r²SCAN predicts that orthorhombic Nb₅VIrAu (space group Pmm2) has a Nb–neighbour distance averaged over the 14 closest atoms of 2.979 Å.
r²SCAN predicts that orthorhombic Nb₂VNi (space group Ama2) has a Nb–neighbour distance averaged over the 14 closest atoms of 2.873 Å.
r²SCAN gives orthorhombic NbV₅IrAu (space group Pmm2) a Nb–neighbour distance averaged over the 14 closest atoms of 2.840 Å.
r²SCAN gives monoclinic Ta₂TiNb₃W₈Cr₂ (space group Pm) a Nb–neighbour distance averaged over the 14 closest atoms of 2.956 Å and a Ti–neighbour distance averaged over the 14 closest atoms of 2.947 Å.